Within r2SCAN, an In atom (bonded to 5 O and 1 H; to 6 O without the defect; 1.90 Å from the defect) at an O vacancy holding two H (charge 0; as two H on metals; the missing O was bonded to 3 In and 1 Zn; nearest metals Zn at 1.9 Å, In at 2.2 Å, In at 2.2 Å, In at 2.3 Å and Zn at 3.0 Å) in amorphous InGaZnO4 (remark: such values missed their lab check, which had only other elements; a learned potential made the glass) is found to have a ¹¹⁵In C_Q of -141 MHz and an electric-field-gradient (EFG) asymmetry η of 0.88.